Computed values

1. FeCo3Pt4Ni6 (space group Pm): DFT-HSE06 (remark: doubtful: it includes the strain energy of another functional's geometry) enthalpy of mixing ΔH_mix from the R-3m end members Co2Pt2Ni3 and Fe2Pt2Ni3 -40.10 meV/atom